Calculated properties

Q: What does RPBE give for the Mn₄FeGeB₂ (0 0 1) surface [I4/mcm] (slab: large)?
A: The COOH adsorption energy (RPBE) is -0.63 eV, the HCOO adsorption energy (RPBE) is -1.02 eV and the E_ads(COOH) − E_ads(HCOO) (RPBE) is 0.39 eV.

Q: What does RPBE give for the CrFe₃As₄ (0 0 1) surface [P4̄2m] (slab: large)?
A: The COOH adsorption energy (RPBE) is 0.32 eV, the HCOO adsorption energy (RPBE) is 0.27 eV and the E_ads(COOH) − E_ads(HCOO) (RPBE) is 0.05 eV.

Q: What does RPBE give for the (0001) surface of germanium monoarsenide (GeAs) [R3m] (slab: large)?
A: The COOH adsorption energy (RPBE) is 0.11 eV, the HCOO adsorption energy (RPBE) is -0.03 eV and the E_ads(COOH) − E_ads(HCOO) (RPBE) is 0.14 eV.

Task: estimate the RPBE result for the Pd₆InBi₁₁ (3 1 0) surface [C2].
Answer: COOH adsorption energy (RPBE) 0.10 eV, HCOO adsorption energy (RPBE) -0.77 eV and E_ads(COOH) − E_ads(HCOO) (RPBE) 0.87 eV